First-principles data

Crystal & System & Method & Remark & Result \\
\hline
amorphous HfO$_2$ surface bearing 6.7 OH groups per nm² & reaction O-H* + Mo(C6H6)2 → O-Mo(C6H6)(C6H6·H)*, 1.19 nm² supercell & rev-vdW-DF2//r²SCAN+rVV10 & r2SCAN+rVV10 missed its lab check on barriers; a lower path may exist; a structure isn't fully relaxed; one patch of a glass that a learned potential made & apparent barrier (transition state vs. separated reactants) 0.60 eV \\
amorphous Al2O3 with 7.2 OH per nm² & reaction OH* + tBuCOOH → O2CtBu* + H2O (tBuCOOH = pivalic acid), 1.11 nm² cell & HSE06-D3(BJ)//r²SCAN+rVV10 & r2SCAN+rVV10 missed its lab check on barriers; one patch of a glass that a learned potential made; the slab has a lower form & apparent barrier (transition state vs. separated reactants) -1.19 eV \\
W(110) (clean surface) & reaction [C5H13O2Si]* + Ru(tmm)(CO)3 → [C5H13O2Si]Ru(tmm)(CO)2* + CO (Ru(tmm)(CO)3 = tricarbonyl(trimethylenemethane)ruthenium) at a full inhibitor layer of trimethoxy(propyl)silane (bound by Si(nPr)(OMe)3 → SiC5H13O2* + CH2O* + ½ H2; 2.0 per nm²), 1.48 nm² supercell & rev-vdW-DF2//r²SCAN+rVV10 & not checked against measurements; an unconfirmed saddle & apparent barrier (transition state vs. separated reactants) 1.38 eV; activation energy E$_a$ referenced to the adsorbed state 1.96 eV \\
amorphous SiO$_2$ surface bearing 4.1 OH groups per nm² & reaction O-H* + Ru(EtCp)2 → O-Ru(EtCp)* + EtCpH (Ru(EtCp)2 = bis(ethylcyclopentadienyl)ruthenium) at a full inhibitor layer of trimethoxy(phenyl)silane (bound by SiPh(OMe)3 + H* → SiC8H11O2* + CH4O; 2.1 per nm²), 1.45 nm² supercell & optB88-vdW//r²SCAN+rVV10 & not checked against measurements; one patch of a glass that a learned potential made; the slab has a lower form & apparent barrier (transition state vs. separated reactants) 1.75 eV; activation energy E$_a$ referenced to the adsorbed state 2.71 eV; ΔE$_r$ for forming the adsorbed products from the non-interacting reactants 0.87 eV; energy of the separated products relative to the separated reactants 1.60 eV \\
bare Co(0001) & reaction [C5H7O2]* + Ru(tmm)(CO)3 → [C5H7O2]Ru(tmm)(CO)2* + CO (Ru(tmm)(CO)3 = tricarbonyl(trimethylenemethane)ruthenium) at a full inhibitor layer of acetylacetone (enol) (bound by Hacac → C5H7O2* + ½ H2; 2.7 per nm²), 1.47 nm² cell & rev-vdW-DF2//r²SCAN+rVV10 & not checked against measurements; an unconfirmed saddle & apparent barrier (transition state vs. separated reactants) 1.76 eV; activation energy E$_a$ referenced to the adsorbed state 2.20 eV \\
hydrogenated amorphous SiCN with 39 atomic percent hydrogen (simulated as Si$_{36}$N$_{22}$C$_{28}$H$_{54}$) & reaction Si-CH3 + H2 → Si-H + CH4 of one molecule with one Si-CH3 bond, a single 1.86 Å bond, picked for its low TS energy, between the attacked Si (bound to 3 N, 1 C) and the leaving C (bound to 3 H, 1 Si, angles to the bond 109°, 112°, 113°) & r²SCAN on r²SCAN+rVV10 geometries & barely checked against measurements; the glass is a bond-switching model; other bonds change too; probably about 0.2 eV too low, to judge by coupled cluster on molecules & energy of the transition state with respect to the separated reactants (free molecule and glass) 2.67 eV; E$_{TS}$ − E(lowest state of the molecule beside the bond) 2.70 eV \\
bare TiN(100) & reaction [C2H6N]* + Ru(EtCp)2 → EtCp* + [C2H6N]Ru(EtCp) (Ru(EtCp)2 = bis(ethylcyclopentadienyl)ruthenium) at a full inhibitor layer of bis(dimethylamino)dimethylsilane (bound by SiMe2(NMe2)2 → SiC4H12N* + C2H6N*; 1.1 per nm²), less one molecule per cell,, 1.78 nm² cell & r²SCAN+rVV10 & not checked against measurements; from a constrained structure, not a true saddle & apparent barrier (transition state vs. separated reactants) 1.67 eV; activation energy E$_a$ referenced to the adsorbed state 2.80 eV \\
Si$_{27}$C$_{18}$O$_{45}$H$_{54}$ model of organosilicate glass (SiCOH) with a methyl-to-silicon ratio of 2:3 & reaction Si-O + HBr → Si-Br + H-O of one molecule with one Si-O bond, mean from a sample of 3 typical bonds & r²SCAN+rVV10 & barely checked against measurements; the glass is a bond-switching model; probably about 0.2 eV too low, to judge by coupled cluster on molecules & energy of the transition state with respect to the separated reactants (free molecule and glass) 1.25 eV; E$_{TS}$ − E(lowest state of the molecule beside the bond) 1.61 eV \\
Si(100)(2×1)-Cl, one Cl atop each dimer atom & etch step (*Ge)2(*GeCl)SiCl + Cl(g) → (*Ge)2SiCl2 + *GeCl• (Cl• breaking the Si-Ge dimer bond, from the Si side; Ge in place of three of the site's Si neighbours), 1.18 nm² surface cell & RPBE//r²SCAN+rVV10 & r2SCAN+rVV10 missed its lab check on barriers; its electronic state is in doubt; other bonds change too; semilocal DFT tends to lower or remove radicals' barriers; the etchant has already bound at the start; the saddle may be that of another motion; without the halogen atom's spin-orbit coupling & energy of the transition state relative to the isolated reactants -0.51 eV \\
bare Cu(111) & reaction [C6H6N]* + SiH2I2 → I* + [C6H6N]SiH2I at a full inhibitor layer of aniline (bound by aniline → C6H6N* + ½ H2; 5.4 per nm²), 1.48 nm² cell & rev-vdW-DF2//r²SCAN+rVV10 & not checked against measurements; a lower path may exist; from a constrained structure, not a true saddle & apparent barrier (transition state vs. separated reactants) 4.42 eV; activation energy E$_a$ referenced to the adsorbed state 4.72 eV \\
InGaZnO$_4$ glass & reaction Ga-O + H2 → Ga-H + H-O of one molecule with one Ga-O bond, for cleavage of one typical 2.01 Å bond between the Ga under attack (bound to 5 O) and the departing O (bound to 2 Ga and 2 Zn, at 89°, 106° and 126° to that bond) & r²SCAN on r²SCAN+rVV10 geometries & barely checked against measurements; a learned potential made the glass; other bonds change too; probably about 0.2 eV too low, to judge by coupled cluster on molecules; the search is unsure in glasses with a metal; reducing the cations instead may be far more favourable & energy of the transition state with respect to the separated reactants (free molecule and glass) 2.16 eV; E$_{TS}$ − E(lowest state of the molecule beside the bond) 0.23 eV \\
hydroxylated monoclinic ZrO$_2$($\bar{1}$11) facet bearing 4.5 bridging OH groups per square nanometer & reaction O-H* + Hf(NMe2)4 → O-Hf(NMe2)3* + HNMe2 (Hf(NMe2)4 = tetrakis(dimethylamido)hafnium) at a full inhibitor layer of (dimethylamino)trimethylsilane (bound by SiMe3(NMe2) + H* → SiC3H9* + C2H7N; 3.0 per nm²), 1.33 nm² supercell & optB88-vdW//r²SCAN+rVV10 & not checked against measurements; from a constrained structure, not a true saddle & apparent barrier (transition state vs. separated reactants) 3.11 eV; activation energy E$_a$ referenced to the adsorbed state 4.03 eV; transition-state energy difference between the inhibited and uninhibited surfaces (inhibited − uninhibited, each at its best site) 5.33 eV \\